Calculated properties

Within DFT (r2SCAN), HoK<sub>3</sub>O<sub>7</sub>Si<sub>2</sub> (P6<sub>3</sub>/mcm) (T/K = 300) is found to have a 50% quantile of the κ<sub>L</sub>-weighted phonon frequency distribution of 51 1/cm and a 90% quantile of the κ<sub>L</sub>-weighted phonon frequency distribution of 232 1/cm.
K<sub>2</sub>PaSe<sub>3</sub> (C2/m) (T/K = 600) was studied in r2SCAN+rVV10, where its 50% quantile of the κ<sub>L</sub>-weighted phonon frequency distribution equals 37 1/cm and its 90% quantile of the κ<sub>L</sub>-weighted phonon frequency distribution equals 87 1/cm.
Within r2SCAN+U, trirutile Cr<sub>2</sub>O<sub>6</sub>W (T/K = 600) is found to have a 50% quantile of the κ<sub>L</sub>-weighted phonon frequency distribution of 80 1/cm and a 90% quantile of the κ<sub>L</sub>-weighted phonon frequency distribution of 253 1/cm.
KGdW<sub>2</sub>O<sub>8</sub> (potassium gadolinium tungstate) (C2/c) (T/K = 300) was studied in DFT (r2SCAN), where its 50% quantile of the κ<sub>L</sub>-weighted phonon frequency distribution equals 51 1/cm and its 90% quantile of the κ<sub>L</sub>-weighted phonon frequency distribution equals 327 1/cm.
AsIrS (Pca2<sub>1</sub>) (T/K = 600) was studied in DFT (r2SCAN), where its 50% quantile of the κ<sub>L</sub>-weighted phonon frequency distribution equals 81 1/cm and its 90% quantile of the κ<sub>L</sub>-weighted phonon frequency distribution equals 129 1/cm.
LuMoO4Cl (P-1) (at 300 K) was studied in DFT (r2SCAN), where its 50% quantile of the κ<sub>L</sub>-weighted phonon frequency distribution equals 44 1/cm and its 90% quantile of the κ<sub>L</sub>-weighted phonon frequency distribution equals 191 1/cm.
B19 IrW (Pmma) (T/K = 600) was studied in DFT (r2SCAN), where its 50% quantile of the κ<sub>L</sub>-weighted phonon frequency distribution equals 121 1/cm and its 90% quantile of the κ<sub>L</sub>-weighted phonon frequency distribution equals 158 1/cm.
Within DFT (r2SCAN), MnZrS3 (P21/m) (at 300 K) is found to have a 50% quantile of the κ<sub>L</sub>-weighted phonon frequency distribution of 60 1/cm and a 90% quantile of the κ<sub>L</sub>-weighted phonon frequency distribution of 171 1/cm.
Within DFT (r2SCAN), InRuO4 (P2/c) (at 600 K) is found to have a 50% quantile of the κ<sub>L</sub>-weighted phonon frequency distribution of 74 1/cm and a 90% quantile of the κ<sub>L</sub>-weighted phonon frequency distribution of 203 1/cm.
Within r2SCAN+rVV10, GePtS<sub>2</sub>Se (C2/m) (T/K = 300) is found to have a 50% quantile of the κ<sub>L</sub>-weighted phonon frequency distribution of 57 1/cm and a 90% quantile of the κ<sub>L</sub>-weighted phonon frequency distribution of 113 1/cm.
Within DFT (r2SCAN), BaN<sub>8</sub>OSi<sub>6</sub> (Imm2) (T/K = 300) is found to have a 50% quantile of the κ<sub>L</sub>-weighted phonon frequency distribution of 183 1/cm and a 90% quantile of the κ<sub>L</sub>-weighted phonon frequency distribution of 429 1/cm.
Within r2SCAN+rVV10, CsMnP (P4/nmm) (T/K = 600) is found to have a 50% quantile of the κ<sub>L</sub>-weighted phonon frequency distribution of 42 1/cm and a 90% quantile of the κ<sub>L</sub>-weighted phonon frequency distribution of 153 1/cm.